PBEsol gives FeCo5Al4 [P4/mmm] a bulk elastic modulus of 197 GPa.
HSE06+D3(BJ) predicts that a two-dimensional crystal of Ta2TiPt2Se10 [Cm] (2 layers) has a calculated electronic band gap of 0.00 eV.
PBEsol gives YHfNi [P4/nmm] a D(E) averaged from about 0.4 eV below to about 0.4 eV above EF of 0.885 states/eV per atom.
PBEsol gives BeZn2Hg2Te5 [P1] an electron effective mass m* of 0.06 mₑ.
HSE06 gives Bi on the As site in ordered CoAs0.25Sb0.75 [Pmm2] (1 in 4) (remark: doubtful: it includes the strain energy of another functional's geometry) a substitution energy of 0.98 eV.
r2SCAN+SOC predicts that a (001) slab of PtPd3Ag2 [P2_1/m] (8.4 Å film) has a D(E) averaged from about 0.2 eV below to about 0.2 eV above EF of 1.014 states/eV per atom.
PBEsol predicts that Na2ScSbS4 [P2/m] has a cell parameter a of 6.714 Å, a b-axis lattice constant of 3.823 Å, a unit-cell parameter c of 6.921 Å, a volumetric mass density of 3.359 g/cc, a mean distance to the closest neighbouring atom of 2.682 Å and a cell angle beta (conventional cell) of 108.4 degrees.
BEEF-vdW predicts that Sr8Sn6SiGe [Fmm2] has a D(E) averaged from about 0.4 eV below to about 0.4 eV above EF of 0.447 states/eV per atom.
SOGGA gives SrSbS2I [P2_1/m] (remark: doubtful: it includes the strain energy of another functional's geometry) a formation enthalpy of -1.10 eV/atom.
PBEsol gives neutral antisite Fe on the Cu sublattice in FePtCu [Imm2] (27-atom cell, from the pure elements) a defect formation enthalpy ΔHf of 0.25 eV.
TM predicts that Ti3Ga [Pmmn] has a calculated electronic band gap of 0.00 eV.
r2SCAN+D3(BJ) predicts that a (0001) slab of Ca3Sn [P6_3/mmc] (11.1 Å film) has a D(E) averaged from about 0.2 eV below to about 0.2 eV above EF of 0.659 states/eV per atom.
PBEsol predicts that HfNi2Si2 [I4/mmm] has a D(E) averaged from about 0.4 eV below to about 0.4 eV above EF of 0.563 states/eV per atom.
HSE03 predicts that a sheet of NiNb2S4Se2 [C2/m] (2 layers) has a calculated electronic band gap of 0.00 eV.
r²SCAN predicts that Pt on the Zr site in zircon-type ZrSiO4 (1 in 6) has a calculated maximum gap around the Fermi energy of 2.432 eV and a calculated E_LUMO − E_HOMO of 0.999 eV. Experimentally, undoped ZrSiO4 (body-centred tetragonal, I41/amd) has a band gap of 6.5 eV (approximate experimental value).
LDA gives neutral antisite P on the Ni sublattice in Nb4NiP [P4/mcc] (24-atom cell) a D(E) averaged from about 0.4 eV below to about 0.4 eV above EF of 0.808 states/eV per atom.